Simulation summary

According to r2SCAN+rVV10 with HSE06 band edges, KZnF3(100) on BaSnO3(100) has a valence offset (film less substrate) of -1.85 eV and a conduction offset (film less substrate) of 1.94 eV.

According to DFT-r2SCAN, Be4RhNi4Si(121) (P4/m) (no spin) has a surface energy of 2.12 J/m2.

At the HSE06 with spin-orbit coupling where it matters level, Cd3GeO5 (P21) (carriers: electrons) shows a mean electron mass of 0.25 m_e.

According to DFT-r2SCAN, Ta3N (I4/mmm) has a shear modulus of 97 GPa and a Young's modulus of 260 GPa.